Simulation summary

Cl_O in amorphous In-Ga oxide (In:Ga = 3:1), charge +1, as a chloride ion, with Cl bonded to Ga at 2.42 Å, In at 2.50 Å, Ga at 2.55 Å, In at 2.81 Å by r2SCAN (remark: a learned potential made the glass) → harmonic wavenumber of the highest localised defect vibration (host immobilised) 296 cm-1, AIM charge q(Cl) of that atom -0.65 e